DFT results

## SrGaSi (No. 187)
DFT-LDA results
electronic density of states near the Fermi level (within about 0.4 eV): 0.364 states/eV per atom

## YIn$_{6}$GaN$_{8}$ (No. 156)
r2SCAN meta-GGA results
electron effective mass: 0.08 m_e

## K$_{2}$CsOI (No. 123)
HSE06 hybrid DFT results
cell volume per atom: 34.4 Å³ per atom

## ordered ZnSnAs$_{1.5}$Sb$_{0.5}$ (No. 5), -2.4% biaxial strain in the (001) plane
HISS results
calculated energy gap: 0.94 eV